Simulation summary

GaEt3 adsorbed on bare rutile SnO2(110), coverage 0.78 per nm², intact by r²SCAN+rVV10 (remark: partly dissociated, with a bond stretched by over 18%; the gap nearly closes, so it's sensitive to the cell and method; at best metastable, as a reacted form is lower in r2SCAN+rVV10) → shortest bond from adsorbate Ga to surface O 1.90 Å, largest Ga-C bond length change upon adsorption 0.367 Å, maximum change in C–C bond length upon adsorption -0.049 Å, largest C-H bond length change upon adsorption -0.011 Å